With WC, we obtain for trigonal ScInN2 in P3m1, no. 156 (biaxially strained by -0.75% in the (0001) plane) a calculated lowest direct bandgap of 1.438 eV. With DFT-HSE06, we obtain for trigonal Si3Ge2Sn in P3m1, no. 156 a calculated lowest direct bandgap of 0.277 eV. With HSE06@PBE, we obtain for SnGe5N8 in R-3m (at 8 GPa) a calculated lowest direct bandgap of 3.120 eV. With HSE06@PBE, we obtain for beta-germanium telluride a calculated lowest direct bandgap of 0.757 eV.